Calculated properties

## CdZn3S2Te2 (space group P-4m2)
DFT-LDA results
mean electron effective mass: 0.07 m_e

## Y2Sc3Al2InN8 (space group Pmm2)
DFT (PBEsol) results
mean electron effective mass: 0.32 m_e